Computed values

KLaTi2O6 (Pmm2), +5.4% shear strain between [001] and [010] by PET-MAD-S 1.6 (machine-learned potential) -> energy difference ΔE with respect to the unstrained lattice 11.02 meV/atom, tangential stress 5.473 GPa